First-principles data

* amorphous ZnSnO3, reaction Zn-O + HCl → Zn-Cl + H-O of one molecule with one Zn-O bond, at one 2 Å bond picked for a low transition state and for a low product, with the attacked Zn bonded to 4 O, and the leaving O to 1 Zn and 2 Sn at angles of 102° and 117° to the bond: rev-vdW-DF2 on r2SCAN+rVV10 geometries (remark: the same calculation in r2SCAN+rVV10 missed its lab check on reaction energies; a learned potential made the glass; other bonds change too; the search is unsure in glasses with a metal; the molecule falls apart with no barrier; includes a lasting rearrangement of the glass) ΔEr with respect to the isolated gas molecule and the empty glass host (exothermic if < 0) -0.16 eV
* AlPt (P213), free-standing (100) nanofilm (thickness 1.22 nm), 10-layer slab, both surfaces Al/Pt-terminated, cut 0.92 Å above the underlying Al/Pt layer, 4.2 H atoms/nm² ordered on the upper surface only, T = 300 K, transport along the lower-conductance in-plane <100> direction, atomic-sphere projection: r2SCAN ballistic conductance projected onto layer 6 from the top (Al + Pt), normalized to the total 7.9 %, ballistic conductance projected onto layer 7 from the top (Al + Pt), normalized to the total 9.0 %, ballistic conductance projected onto layer 8 from the top (Al + Pt), normalized to the total 7.9 %, ballistic conductance projected onto layer 9 from the top (Al + Pt), normalized to the total 12.2 %, ballistic conductance projected onto layer 10 from the top (Al + Pt), normalized to the total 12.1 %